DFT results

Al₃Ni₄W₂Ge₃ [I4/mmm]
functional: r²SCAN+rVV10
average DOS within approximately ±0.4 eV of the Fermi level: 0.500 states/eV per atom

Al₆Ga₃ZrHf₂ [Fmmm]
functional: HSE
average DOS within approximately ±0.4 eV of the Fermi level: 0.247 states/eV per atom

CaLa₂CSn [P4/mmm]
functional: HSE
average DOS within approximately ±0.4 eV of the Fermi level: 0.168 states/eV per atom

Ba2Zn [C2/m]
functional: HISS
average DOS within approximately ±0.4 eV of the Fermi level: 0.859 states/eV per atom

Ga₆N₂P₃As [P3m1], +3% biaxial strain in the (0001) plane, other dimensions held
functional: HSE
average DOS within approximately ±0.4 eV of the Fermi level: 0.035 states/eV per atom
elastic strain energy: 21.61 meV atom⁻¹
average in-plane stress (σ_xx + σ_yy)/2 (tensile > 0): 6.136 GPa

Al₆N₄PAs [P3m1], on the lattice of Ga6N4PAs
functional: r²SCAN+D4
average DOS within approximately ±0.4 eV of the Fermi level: 0.062 states/eV per atom

Zn₄Au₂Pt₃Rh₃ [I4/mmm]
functional: r²SCAN
average DOS within approximately ±0.4 eV of the Fermi level: 0.635 states/eV per atom

Cu₄CdCaO₆ [Pmm2], -3% biaxial strain in the (100) plane
functional: r²SCAN
average DOS within approximately ±0.4 eV of the Fermi level: 0.285 states/eV per atom
elastic strain energy: 7.769 meV atom⁻¹
average in-plane stress (σ_xx + σ_yy)/2 (tensile > 0): -3.571 GPa

Hg2IrCu3 [R-3m]
functional: r²SCAN
average DOS within approximately ±0.4 eV of the Fermi level: 0.391 states/eV per atom
highest Γ-point phonon frequency of the simulation cell: 299.1 1/cm

HfBaSb₂ [C2/m]
functional: HSE
average DOS within approximately ±0.4 eV of the Fermi level: 0.155 states/eV per atom

Al₃Sc [R-3m], on the lattice of YAl3
functional: MS-B86bl
average DOS within approximately ±0.4 eV of the Fermi level: 0.393 states/eV per atom

SnCo₄Y [Cmmm]
functional: HSE
average DOS within approximately ±0.4 eV of the Fermi level: 0.362 states/eV per atom
spin polarization near E_F: -17.26 %
highest Γ-point phonon frequency of the simulation cell: 288.6 1/cm
maximum atom-resolved spin moment: 2.114 μB

Pd₈Zr [I4/mmm]
functional: AM05
average DOS within approximately ±0.4 eV of the Fermi level: 0.923 states/eV per atom

NbHfZr₂Se₈ [C2/m]
functional: r²SCAN+rVV10
average DOS within approximately ±0.4 eV of the Fermi level: 0.337 states/eV per atom

Pd₂Ta₃ [I4/mmm]
functional: LDA
average DOS within approximately ±0.4 eV of the Fermi level: 0.739 states/eV per atom

CaZn2Ga2 [Fmmm]
functional: HSE
average DOS within approximately ±0.4 eV of the Fermi level: 0.303 states/eV per atom
highest Γ-point phonon frequency of the simulation cell: 232.1 1/cm